compound	symmetry	functional	result
Al3PSe3	Pmm2, no. 25	r²SCAN+rVV10	formation enthalpy -0.91 eV/atom
rubidium niobate	P4mm, no. 99	HSE06	calculated energy gap 2.87 eV